Calculated properties

| Compound | Symmetry | Case | Theory | Remark | ΔE_f [eV/atom] |
|---|---|---|---|---|---|
| ordered BaPd2As1.5Sb0.5 | P-4m2 | - | WC | doubtful: it includes the strain energy of another functional's geometry | -0.8 |
| Be2SnPbP4 | I-4 | - | PET-OMAD-S (machine-learned potential) | - | -0.1 |
| LaLuO3 | Imma | - | r²SCAN | - | -3.8 |
| ordered Mg0.5Zn0.5Ti2Ag | R-3m | - | r²SCAN | - | 0.1 |
| AsOF | P21 | started as P21 | LDA | doubtful: it includes the strain energy of another functional's geometry | -1.8 |
| FeCo5Li2 | I4/mmm | - | LDA | - | 0.2 |
| CrGaB2O6 | R-3 | - | PBEsol | - | -2.2 |
| NiAl5 | P-3m1 | - | HSE06 | doubtful: it includes the strain energy of another functional's geometry | -0.2 |
| ordered SnS0.2Se0.6Te0.2 | I4mm | - | MACE-MPA-0 (machine-learned potential) | - | -0.4 |
| ordered Sn0.5Si0.5Sb0.25P0.25As0.5 | C2 | - | HSE06 | doubtful: it includes the strain energy of another functional's geometry | 0.1 |
| YRh2GaPb | P4/nmm | - | r²SCAN | - | -0.6 |
| WSnPtS6 | P3m1 | - | LDA | doubtful: it includes the strain energy of another functional's geometry | -0.5 |
| Ga4BP5 | I-4m2 | - | SCAN+rVV10 | - | -0.3 |
| Ag5Si | P-62m | - | HSE06 | doubtful: it includes the strain energy of another functional's geometry | 0.1 |
| WGaBr6 | F-43m | - | HSE06 | - | -0.5 |
| MnFeCo2Pt6 | P21/m | - | SevenNet-l3i5 (machine-learned potential) | not the ground state | -0.2 |
| Li4ZrS4 | I-42m | - | r²SCAN | - | -1.5 |
| CH7N3O3 | P21/c | - | r2SCAN+D3(BJ) | - | -0.3 |
| GaNi6Si | P4/mmm | - | PET-OMat-S (machine-learned potential) | - | -0.4 |
| RuCo3Cu | R3m | - | PBEsol | - | 0.2 |
| Pt2Ge3Si | Aem2 | - | PBEsol | - | -0.4 |
| Si5C | Fmmm | - | r²SCAN | - | 0.5 |
| La2YLi3O6 | C2/m | - | BLYP | doubtful: it includes the strain energy of another functional's geometry | -3.0 |
| Zr2VS2Se4 | P3m1 | - | rVV10 | - | -1.2 |
| Rh3Cd2In | P4/mmm | - | r²SCAN | - | -0.3 |
| In2C3N6 | C2/m | - | PBEsol | - | 0.1 |
| BaLa2CuS5 | I4/mcm | - | r²SCAN | - | -2.0 |
| BaBi2 | P21/m | - | MACE-MPA-0 (machine-learned potential) | - | -0.7 |
| YLuGe2O7 | C2 | - | LDA | doubtful: it includes the strain energy of another functional's geometry | -2.9 |
| AuZn2Ga | P4/mmm | - | HSE06 | doubtful: it includes the strain energy of another functional's geometry | -0.1 |
| Ga2ClBr5 | Pm | - | r2SCAN+D3(BJ) | - | -1.1 |
| KLiZnTe2 | I-4m2 | - | HSE06 | doubtful: it includes the strain energy of another functional's geometry | -1.0 |